Task: estimate the PBEsol (partly with r²SCAN force constants) + T-matrix and Boltzmann transport result for Si-site Al in 4H-carborundum (4H polytype, hexagonal (h) Si site, charge -1, no free-carrier scattering, 1e20 defects/cm³) (remark: the same calculation in r2SCAN missed its lab check on dopants that give free carriers; the defect's scattering is probably a little low).
Answer: lattice thermal conductivity at 300 K (perpendicular to c) 403 W/(m K) and lattice thermal conductivity at 300 K (along c) 336 W/(m K)